r2SCAN+D3(BJ) run on C14H16Cl2N2O6 (P-1, No. 2), (100)-plane biaxial strain: +2.4%, cell clamped out of plane (remark: doubtful: the result may have an error that comes from the set-up or the analysis) finished: hole mass (harmonic mean over directions) = 5.491 m_e
PBEsol run on Bi3NbO7 (C2221), +1.6% biaxial strain in the (010) plane finished: computed smallest direct gap = 2.114 eV
evGW0@PBEsol run on Ge2N4Si (I-42d, No. 122) finished: computed band gap = 4.53 eV
r2SCAN run on Rb4ZrTiAs4 (I222) finished: hole mass (harmonic mean over directions) = 0.412 m_e, shear modulus (Hill average) = 8.08 GPa, Young's modulus (Hill average) = 21.59 GPa, Poisson's ratio (Hill average) = 0.336, longitudinal speed of sound in a polycrystal = 3.000 km/s
SOGGA run on TiCuAg3Al (Amm2) finished: energy of formation = -0.08 eV/atom
r2SCAN run on ilmenite O3SnZn, uniaxial strain ε = -2% along [0001] finished: hole mass (harmonic mean over directions) = 2.884 m_e, energy relative to the unstrained cell = 2.838 meV/atom, uniaxial stress, positive in tension = -3.745 GPa
HSE06 run on pseudowollastonite-type O3SiSr, -0.5% biaxial strain parallel to (010) finished: computed smallest direct gap = 6.502 eV
r2SCAN run on PdAg2Zn2 (R-3m) finished: density = 9.817 g/cm³, mean distance to the nearest neighbour = 2.649 Å, lattice constant a = 4.341 Å, lattice constant c = 14.09 Å, mean distance from the Ag site to its 14 nearest neighbours = 2.907 Å
rVV10 run on C3H12AlN (R3m, No. 160) (remark: doubtful) finished: hole mass (harmonic mean over directions) = 3.191 m_e
rev-vdW-DF2 run on Ti2VSSe5 (P3m1), +3% shear strain between [11-20] and [1-100] finished: net moment = 0.11 μB/atom
LDA run on K5PtAgO2 (P4/mmm) (remark: doubtful: the gap is so narrow that the bands may be crossed or inverted) finished: computed smallest direct gap = 0.221 eV
r2SCAN run on Au3MnTi4 (P4/mmm, No. 123) finished: lattice constant a = 2.984 Å, lattice constant c = 14.36 Å, density = 10.87 g/cm³, mean distance to the nearest neighbour = 2.731 Å
r2SCAN run on Ni2P2Sr (I4/mmm, No. 139) finished: computed band gap = 0.00 eV; vs measured: Ni2P2Sr (phase not stated): band gap = 0 eV (a metal, no gap)
WC run on La2PdAs2 (P63/mmc), at 1.5 GPa finished: density of states within about 0.2 eV of the Fermi level = 0.233 states/eV per atom
PBEsol run on MoNbO5 (P4/nmm, No. 129) finished: energy of formation = -2.33 eV/atom
PET-OMAD-S (machine-learned potential) run on Al4CaCuPtSr (P1, No. 1) finished: bulk modulus = 56 GPa